First-principles data

crystal; case; method; mean Re–O bond length (alcohol O of the ligand) [Å]; average distance from rhenium to the coordinated carboxyl oxygen [Å]; mean Re–oxo bond distance [Å]; Re–water bond distance (avg.) [Å]; H-bond count with outer waters (solute as donor); no. of H-bonds accepted from outer H₂O
aqueous [ReO3(C4H5O6)(H2O)]; "octahedral, singlet, ligand bound by 1 alcohol O and 1 carboxyl O, protonated at alcohol O and carboxyl O ×2; ligand, in any protonation state: L-tartrate"; B3LYP-D4/C-PCM with 12 explicit outer waters; 1.971; 2.290; 1.725; 2.273; 4; 4